First-principles data

| crystal | symmetry | case | method | mean Be–As distance over 3 neighbors of the defect Be atom in a 64-site cell with one k-point [Å] | mean Si–As distance over 4 neighbors of the defect Si atom in a 64-site cell with one k-point [Å] |
|---|---|---|---|---|---|
| CuAu-I ordered InGaAs2 | P-4m2 | Be–Si complex (Be_Ga–Si_In), In and Ga in alternate (001) planes (the real alloy is mostly random), charge 0, C1 symmetry | HSE06 at r2SCAN's lattice | 2.318 | 2.423 |